Formula & Space group & System & Functional & Remark & Result \\
\hline
Ga$_{6}$In$_{2}$N$_{7}$As & P3m1, no. 156 & neutral $\mathrm{V_{In}}$ (site 1 of 2), 48-atom host supercell & DFT-PBEsol & doubtful: the moment doesn't fit the electron count, so bands are partly filled on this k-mesh & calculated occupied-unoccupied gap 0.000 eV \\
indium nitride & - & $\mathrm{Mn_{In}}$, 4.17% Mn-doped & HSEsol & - & calculated occupied-unoccupied gap 0.488 eV; net spin magnetic moment per cell 4 μ_B; maximum atom-resolved spin moment 3.487 μ_B \\
Sn$_{3}$Ge$_{8}$Si & Cm, no. 8 & $\mathrm{As_{Ge}}$ (site 8 of 8), 1/24 substitution & DFT-HSE06 & - & calculated occupied-unoccupied gap 0.000 eV \\
Nb4AsP3 & Pm & Se substituting for As (site 2 of 2), 1 in 4 & TM & - & calculated occupied-unoccupied gap 0.000 eV \\
pyrite-type PdN2 & Pa-3 & - & DFT-r2SCAN & - & calculated occupied-unoccupied gap 0.043 eV \\
Ga$_{5}$As$_{4}$Sb & I$\bar{4}$m2, no. 119 & neutral $\mathrm{V_{Ga}}$ (site 3 of 3), 30-atom host supercell & DFT-r2SCAN & - & calculated occupied-unoccupied gap 0.000 eV \\
Ge$_{4}$HfSnO$_{8}$ & P2/m, no. 10 & neutral $\mathrm{V_{Ge}}$ (site 2 of 2), 42-atom host supercell & DD-RSH-CAM & - & calculated occupied-unoccupied gap 1.266 eV; net spin magnetic moment per cell 2 μ_B \\
Pb8Se3Te5 & Pmm2 & neutral Te vacancy (site 1 of 3), 32-atom cell & RS-DDH+SOC & doubtful & calculated occupied-unoccupied gap 0.000 eV \\
HfZrS2Se2 & P2/m & Bi substituting for Se (next to 3 Zr), 1 in 8 & HSE06+D3(BJ) & - & calculated occupied-unoccupied gap 0.000 eV \\
CuSrF$_{4}$ & I4/mcm, no. 140 & - & DD-RSH-CAM & - & calculated occupied-unoccupied gap 11.10 eV; maximum atom-resolved spin moment 0.919 μ_B \\
Pb5Sn2S5Se2 & Cm & neutral Se-on-S antisite (site 2 of 5), 42-atom cell & HISS+SOC & - & calculated occupied-unoccupied gap 0.188 eV \\
Sn$_{3}$HfS$_{3}$Se$_{5}$ & P3m1, no. 156 & $\mathrm{As_{S}}$ (site 3 of 3), 1/9 substitution & DFT (LDA) & - & calculated occupied-unoccupied gap 0.000 eV \\
Ge$_{2}$Si & C222$_{1}$, no. 20 & neutral $\mathrm{V_{Ge}}$ (site 1 of 3), 24-atom host supercell & DFT-HSE06 & - & calculated occupied-unoccupied gap 0.000 eV \\
SnHgCu$_{2}$Te$_{4}$ & I$\bar{4}$2m, no. 121 & $\mathrm{Mo_{Sn}}$, 1/4 substitution & LDA+U & - & calculated occupied-unoccupied gap 0.000 eV \\
B2 ZnTi & - & - & DFT-r2SCAN & - & calculated occupied-unoccupied gap 0.000 eV \\
SnHfO$_{4}$ & Pmn2$_{1}$, no. 31 & $\mathrm{N_{O}}$ (next to 2 Hf and 1 Sn), 6.25% N-doped & DFT (LDA) & - & calculated occupied-unoccupied gap 0.279 eV \\
wurtzite ZnO & P63mc & Co substituting for Zn, 1 in 24 & DD-r2SCANH & - & calculated occupied-unoccupied gap 2.872 eV; net spin magnetic moment per cell 3 μ_B; maximum atom-resolved spin moment 2.623 μ_B \\
copper(I) dicyanamide & Cmcm, no. 63 & $\mathrm{Ir_{Cu}}$, 25% Ir-doped & r2SCAN+D3(BJ) & doubtful: the moment doesn't fit the electron count, so bands are partly filled on this k-mesh & calculated occupied-unoccupied gap 0.000 eV \\
AlIrRuZr & F$\bar{4}$3m, no. 216 & - & AM05 & - & calculated occupied-unoccupied gap 0.060 eV \\
tungsten(VI) oxide & P2$_{1}$2$_{1}$2$_{1}$, no. 19 & $\mathrm{Ta_{W}}$, 1/8 substitution & DFT-PBEsol & - & calculated occupied-unoccupied gap 0.000 eV \\
Pb$_{4}$SSe$_{3}$ & Pmm2, no. 25 & $\mathrm{In_{Pb}}$ (site 3 of 3), 6.25% In-doped & r2SCAN+rVV10+SOC & - & calculated occupied-unoccupied gap 0.000 eV \\
titanite-type CaGe$_{2}$O$_{5}$ & C2/c, no. 15 & $\mathrm{Cu_{Ca}}$, 1/4 substitution & r2SCANh & - & calculated occupied-unoccupied gap 2.812 eV; net spin magnetic moment per cell 1 μ_B; maximum atom-resolved spin moment 0.744 μ_B \\
silicon & Ia$\bar{3}$, no. 206 & $\mathrm{Mo_{Si}}$, 1/64 substitution & DFT-HSE06 & doubtful: a hybrid seldom loses a moment, so this one has probably kept a false state from its start & calculated occupied-unoccupied gap 0.145 eV; net spin magnetic moment per cell 0.000 μ_B; maximum atom-resolved spin moment 1.078 μ_B \\
Si6CGe5 & C222 & Al substituting for Si (next to 1 C), 1 in 12 & DFT-HSE06 & - & calculated occupied-unoccupied gap 0.000 eV \\
AlGaInP$_{3}$ & Pm, no. 6 & $\mathrm{Sb_{Ga}}$ (site 1 of 2), 1/4 substitution & optPBE-vdW & - & calculated occupied-unoccupied gap 0.000 eV \\
Sn$_{2}$Hf$_{3}$S$_{7}$Se$_{3}$ & P3m1, no. 156 & $\mathrm{Sb_{Se}}$ (site 3 of 3), 1/9 substitution & HSE06+D3(BJ) & - & calculated occupied-unoccupied gap 0.000 eV \\
AlInPSb & Pmc2$_{1}$, no. 26 & $\mathrm{Sn_{Sb}}$, 1/8 substitution & SCAN+rVV10 & - & calculated occupied-unoccupied gap 0.000 eV \\
Hg$_{3}$CdSe$_{4}$ & I$\bar{4}$2m, no. 121 & - & optB88-vdW & - & calculated occupied-unoccupied gap 0.000 eV \\
scheelite-type lutetium orthovanadate & - & $\mathrm{Dy_{Lu}}$, 25% Dy-doped & DFT-PBEsol & doubtful & calculated occupied-unoccupied gap 0.000 eV \\
RhFrF$_{6}$ & R$\bar{3}$, no. 148 & $\mathrm{O_{F}}$, 1/18 substitution & HISS & - & calculated occupied-unoccupied gap 2.662 eV; net spin magnetic moment per cell 1 μ_B; maximum atom-resolved spin moment 1.292 μ_B \\
AlGa$_{5}$N$_{3}$Sb$_{3}$ & Cm, no. 8 & - & vdW-DF-C09 & - & calculated occupied-unoccupied gap 0.000 eV \\
Ge$_{7}$Si$_{5}$ & Pm, no. 6 & neutral $\mathrm{V_{Si}}$ (site 2 of 5), 24-atom host supercell & DFT (LDA) & - & calculated occupied-unoccupied gap 0.000 eV \\